the GeCo (110) surface (Pm3̄m, #221) (4.1-Å-thick slab) was studied in DFT (PBE), where its surface energy σ equals 0.8 J/m².
Aluminum at the tin position in ZrSnTe₄ (P3̄m1, #164) (1 out of 4) was studied in DFT-LDA (remark: doubtful: it includes the strain energy of another functional's geometry), where its substitution energy equals -0.7 eV.